At the r2SCAN+SOC level, Ag₂Au₄La₅Y (I4mm, No. 107) shows a D(E) averaged from about 0.4 eV below to about 0.4 eV above EF of 0.824 states/eV per atom.
According to AM05, AuBa₄Zn (P4/mmm, No. 123) has a D(E) averaged from about 0.4 eV below to about 0.4 eV above EF of 1.317 states/eV per atom.
At the r2SCAN+SOC level, Ti2VAlC2 (P63mc) shows a D(E) averaged from about 0.4 eV below to about 0.4 eV above EF of 0.387 states/eV per atom.
According to hybrid DFT (HSE06), Sc2Co5NiB4 (Cmmm) has a D(E) averaged from about 0.4 eV below to about 0.4 eV above EF of 0.269 states/eV per atom and a maximum phonon frequency at Γ (simulation cell) of 771.6 cm-1.
At the DFT (PBEsol) level, AgAuF₄Na₂ (Pm, No. 6) shows a D(E) averaged from about 0.4 eV below to about 0.4 eV above EF of 0.248 states/eV per atom and a maximum phonon frequency at Γ (simulation cell) of 365.2 cm-1.
At the vdW-DF3-opt1 level, Mo₄NbSi (Amm2, No. 38) shows a D(E) averaged from about 0.4 eV below to about 0.4 eV above EF of 0.782 states/eV per atom and an alloy formation enthalpy from the Cmmm parent compounds Nb₅Si and Mo₅Si of -25.70 meV/atom.
At the optB88-vdW level, Sn3Se4Te2 (C2/m) shows a D(E) averaged from about 0.4 eV below to about 0.4 eV above EF of 0.406 states/eV per atom.
At the DFT-LDA level, Mn3Pt (R-3m) shows a D(E) averaged from about 0.4 eV below to about 0.4 eV above EF of 1.414 states/eV per atom, a spin polarisation near the Fermi level of 6.47 % and a largest local spin magnetic moment μ_spin of 0.409 μB. In experiments on Mn3Pt (phase not stated), the ordered moment is 3 μB (for Mn, triangular structure, neutron diffraction).
According to rev-vdW-DF2, AlCTaZr (Cm, No. 8) has a D(E) averaged from about 0.4 eV below to about 0.4 eV above EF of 0.357 states/eV per atom.
At the DFT (r2SCAN) level, CGe₅ (P2₁, No. 4) (+4.5% uniaxial strain along [010], other dimensions held) shows a D(E) averaged from about 0.4 eV below to about 0.4 eV above EF of 0.234 states/eV per atom, a total energy per atom referenced to zero strain of 9.403 meV/atom and a uniaxial normal stress (compression negative) of 3.306 GPa.
According to GAM, tantalum diarsenide (P1̄, No. 2) has a D(E) averaged from about 0.4 eV below to about 0.4 eV above EF of 0.172 states/eV per atom.
At the WC level, BiLuO₂ (R3̄m, No. 166) shows a D(E) averaged from about 0.4 eV below to about 0.4 eV above EF of 0.173 states/eV per atom.
According to DFT-LDA, BaSe₂Te (P4mm, No. 99) has a D(E) averaged from about 0.4 eV below to about 0.4 eV above EF of 0.242 states/eV per atom.
According to GAM, Mo2Al (P-3m1) has a D(E) averaged from about 0.4 eV below to about 0.4 eV above EF of 0.545 states/eV per atom and a maximum phonon frequency at Γ (simulation cell) of 388.6 cm-1.
According to vdW-DF3-opt1, Ag₄GeS₆Si (Cm, No. 8) has a D(E) averaged from about 0.4 eV below to about 0.4 eV above EF of 0.104 states/eV per atom.
According to DFT (r2SCAN), Al₆CuNi₅ (Immm, No. 71) has a D(E) averaged from about 0.4 eV below to about 0.4 eV above EF of 0.394 states/eV per atom, an isotropic shear modulus μ (Hill approximation) of 80.33 GPa, an E_VRH of 202.4 GPa, a maximum phonon frequency at Γ (simulation cell) of 396.9 cm-1, an alloy formation enthalpy from the P6/mmm parent compounds AlCu and AlNi of -3.551 meV/atom and a Poisson's ratio (Hill) of 0.260.